- Sc2Te(100) surface (space group C2/m, #12), slab thickness = 15.0 Å: r2SCAN mean density of states in a window of roughly ±0.2 eV centred on EF 0.918 states/eV per atom
- Ca2Pd2In3 (space group C2/m, #12): HSE06 mean density of states in a window of roughly ±0.2 eV centred on EF 0.343 states/eV per atom